Calculated properties

Calculations on Ba₂ZnNAs [P2₁/m] with DFT-r2SCAN yield a volume per atom of 26.2 Å³ per atom.

With GW (G0W0@PBEsol), we obtain for Zn₂TiSnO₆ [R3] (on the lattice of Zn2HfSnO6) a calculated band gap of 3.90 eV.

Calculations on CdIn₂GeSbAs₃ [Cm] with DFT-r2SCAN yield a volume per atom of 28.4 Å³ per atom.

Calculations on Ta6CN2 [P312] with DFT-PBEsol yield a calculated band gap of 0.00 eV.